Formula  Symmetry  Theory  Remark  Computed offset of the absorption onset above the band gap [eV]  Lowest photon energy with direct absorption coefficient α_dir ≥ 10 μm⁻¹ [eV]  Direct-transition absorption coefficient α(589 nm) [per μm]  Limiting efficiency of a 0.5-micrometre-thick solar cell based on the direct absorption spectrum [%]
Tl3Dy2ErTe6  C2/m, #12  r²SCAN+rVV10 shifted to the HSE06 gap  4f levels left out  1.41  2.86  0.068  5.0